crystal & symmetry & functional & remark & highest-frequency Γ mode without LO–TO splitting [cm-1] \\
\hline
CsKAgSb & Ama2, orthorhombic & GGA-PBEsol & without LO-TO splitting & 194 \\
ordered Hf$_{2.5}$Ti$_{0.5}$Rh$_{2}$ & P4/mmm, tetragonal & GGA-PBEsol & without LO-TO splitting & 240 \\
Ba$_{3}$Mg$_{4}$La & P4/mmm, tetragonal & PET-OMAD-S (machine-learned potential) & without LO-TO splitting & 189 \\
BaAuIn$_{2}$Ge & I4mm, tetragonal & GGA-PBEsol & without LO-TO splitting & 190 \\
Hf$_{2}$ZrNbN$_{4}$ & R$\bar{3}$m, rhombohedral & GGA-PBEsol & without LO-TO splitting & 553 \\
ZrTiNbN$_{3}$ & I4mm, tetragonal & GGA-PBEsol & without LO-TO splitting & 609 \\
TaWMo$_{3}$ & Cm, monoclinic & PET-OMAD-S (machine-learned potential) & without LO-TO splitting & 236 \\
Fe$_{3}$Pt$_{2}$Pd & P2/m, monoclinic & EAM (force field) & without LO-TO splitting & 253 \\
IrCoPtAl & P4mm, tetragonal & GGA-PBEsol & without LO-TO splitting & 345 \\
Mg2Y3Ag & P4/mmm & GGA-PBEsol & without LO-TO splitting & 230 \\
Co$_{4}$Pd$_{2}$Ni & R3m, rhombohedral & EAM (force field) & without LO-TO splitting & 305 \\
Nb$_{2}$MnSi$_{2}$ & P4/mbm, tetragonal & MACE-MPA-0 (machine-learned potential) & not the ground state; without LO-TO splitting & 413 \\
Nb$_{2}$Sn$_{3}$S$_{6}$Se$_{4}$ & Cm, monoclinic & MACE-MPA-0+D3(BJ) (machine-learned potential) & without LO-TO splitting & 309 \\
CaRhZn & Pnma, orthorhombic & SevenNet-0 (machine-learned potential) & without LO-TO splitting & 196 \\
Ru$_{4}$Pt$_{3}$ & I4/mmm, tetragonal & GGA-PBEsol & without LO-TO splitting & 258 \\
SrHfPt & P4/nmm, tetragonal & GGA-PBEsol & without LO-TO splitting & 162 \\
Zr$_{2}$Ni$_{3}$Sn$_{2}$ & R3m, rhombohedral & PET-OMat-S (machine-learned potential) & without LO-TO splitting & 206 \\
MgSc2Pd3 & P4/mmm & GGA-PBEsol & without LO-TO splitting & 297 \\
ordered Ta$_{1.5}$Nb$_{0.5}$CN & P$\bar{6}$m2, hexagonal & PET-OMat-S (machine-learned potential) & without LO-TO splitting & 657 \\
Y$_{2}$PtGa$_{2}$ & C2/m, monoclinic & PET-OMAD-S (machine-learned potential) & without LO-TO splitting & 218 \\
SrCuBi & P-6m2 & GGA-PBEsol & without LO-TO splitting & 177 \\
Ti$_{2}$Ni$_{2}$CuAl$_{5}$ & P4/mbm, tetragonal & GGA-PBEsol & without LO-TO splitting & 456 \\
Ti4C2GeSn & P-6m2 & GGA-PBEsol & without LO-TO splitting & 636 \\
CoPt$_{4}$Zn & P4/mmm, tetragonal & PET-OMat-S (machine-learned potential) & without LO-TO splitting & 232 \\
TiV$_{2}$WN$_{2}$ & Imm2, orthorhombic & PET-OMAD-S (machine-learned potential) & without LO-TO splitting & 674 \\
Ca$_{3}$Pd$_{2}$Au & P4/mmm, tetragonal & PET-MAD-S 1.6 (machine-learned potential) & without LO-TO splitting & 225 \\
Mg$_{4}$Pt$_{2}$Ga$_{3}$ & C2/m, monoclinic & GGA-PBEsol & without LO-TO splitting & 309 \\
Ta5W4Al & P4/mmm & GGA-PBEsol & without LO-TO splitting & 322 \\
Ba$_{2}$CdAsBi & Cmc2$_{1}$, orthorhombic & PET-MAD-S 1.6+D3(BJ) (machine-learned potential) & without LO-TO splitting & 159 \\
Rh$_{2}$NiGa$_{3}$ & P4/mmm, tetragonal & GGA-PBEsol & without LO-TO splitting & 237 \\
Ta$_{5}$W$_{4}$ & I4/mmm, tetragonal & PET-OMAD-S (machine-learned potential) & without LO-TO splitting & 185 \\
MnFe$_{3}$Ni & I4mm, tetragonal & MEAM (force field) & without LO-TO splitting & 259 \\